[rSCAN] CuAl₂S₄, 2D form (remark: doubtful): work function = 7.00 eV
[GGA-PBE] (110) ordered Mg₀.₆Zn₀.₄O surface (space group I4/mmm, No. 139), 8.5 Å thick film: VBM depth below vacuum = 4.86 eV
[PBE0] 4H-SiC (space group P63mc), under -1% of biaxial strain in the (0001) plane: calculated widest DOS gap near the Fermi level E_F = 3.812 eV, calculated E_LUMO − E_HOMO = 3.812 eV [experiment: unstrained SiC (4H, P63mc): band gap 3.26 eV (below 5 K)]
[GGA-PBE] NbRu₂Ti (space group Fm3̄m, No. 225): ⟨v_F⟩ = 3.429 10⁵ m/s
[r²SCAN] ordered AlP₀.₅As₀.₅ (space group R3m, No. 160), neutral vacant aluminum site (next to 1 As and 3 P), relative to the pure elements, supercell of 28 atoms: formation energy E_f = 5.21 eV
[PET-OMat-S (machine-learned potential)] LaPtNiSi₂ (space group I4mm, No. 107): bulk modulus B = 120 GPa
[PBE+D3(BJ)] ordered MoS₀.₅Se₀.₅Te (space group P3m1, No. 156), neutral tellurium-on-sulfur antisite, simulation box of 24 atoms: mean radial shift ⟨Δr⟩ of the defect's first neighbours (negative if inward) = 0.091 Å, largest host-atom relaxation distance = 0.092 Å
[HSE] HfSe2, sheet: calculated widest DOS gap near the Fermi level E_F = 1.168 eV, calculated E_LUMO − E_HOMO = 1.168 eV
[r²SCAN] ordered Ge₀.₅Si₀.₅O₂ (space group Cmmm, No. 65): calculated widest DOS gap near the Fermi level E_F = 4.059 eV, calculated E_LUMO − E_HOMO = 4.059 eV
[LDA] ZrSnS₂Se₂ (space group P2/m, No. 10), 2D form, 1 monolayer: work function = 6.31 eV
[GGA-PBE] Cd5S4Se (space group R3m), (11-20) surface, 6.3 Å film: surface energy γ = 0.35 J/m2
[r2SCAN+D3(BJ)] InGa2N3 (space group Cmc21): ε(0) = 10.9
[r²SCAN] Ta₃Nb₃As₂P₄ (space group Cm, No. 8) (remark: doubtful: it includes the strain energy of another functional's geometry): ΔE_f = -0.94 eV per atom
[MACE-MPA-0 (machine-learned potential)] GdYN₂ (space group P4/mmm, No. 123): ΔE_f = -1.69 eV per atom
[LDA] HgZnSeTe (space group R3m), (11-20) surface, 8.5 Å film: mean distance to the closest neighbouring atom = 2.503 Å, z_max − z_min of the slab's atomic positions = 7.463 Å, shortest interatomic distance = 2.388 Å
[HSE06@PBE] (112̄0) LaY₂LuO₆ surface (space group P3m1, No. 156), 5.5 Å thick film: E_vac − E_CBM = 1.24 eV